First-principles data

ordered Hf0.125Zr0.875(031) surface (space group Immm)
functional: DFT (r2SCAN)
electron work function: 3.79 eV

KPt2(331) surface (space group Fd-3m)
functional: DFT (r2SCAN)
electron work function: 3.12 eV

WNi2(110) surface (space group Immm), no spin
functional: DFT (r2SCAN)
electron work function: 5.08 eV

TmNiSi2(111) surface (space group Cmcm), no spin
functional: DFT (r2SCAN)
electron work function: 4.31 eV

Pr2Rh2Cu(110) surface (space group C2/c)
functional: DFT (r2SCAN)
electron work function: 2.47 eV

Sc5O(111) surface (space group C2/c)
functional: DFT (r2SCAN)
electron work function: 3.40 eV

Ti3Ta2C4(201) surface (space group C2/m)
functional: DFT (r2SCAN)
electron work function: 3.52 eV

Ti5SiSb2(110) surface (space group I4/mcm)
functional: DFT (r2SCAN)
electron work function: 4.10 eV

LuMg2Ir (space group Cmcm), (010) surface
functional: DFT (r2SCAN)
electron work function: 3.08 eV

Ta2Te(001) surface (space group P4/nmm)
functional: r²SCAN+rVV10
electron work function: 3.79 eV

Sc5Se6 (space group C2/m), (10-1) surface
functional: DFT (r2SCAN)
electron work function: 3.36 eV

Cs3In2Sb2(001) surface (space group Immm)
functional: r²SCAN+rVV10
electron work function: 1.59 eV

Rh4Pd5(301) surface (space group I4/mmm)
functional: DFT (r2SCAN)
electron work function: 5.16 eV

Ca2Ni2Cu(011) surface (space group Immm), no spin
functional: r²SCAN+rVV10
electron work function: 2.90 eV

SmCo2P2 (space group I4/mmm), (102) surface
functional: DFT (r2SCAN)
electron work function: 4.04 eV

MoNiB2(102) surface (space group Pnma), no spin
functional: DFT (r2SCAN)
electron work function: 4.14 eV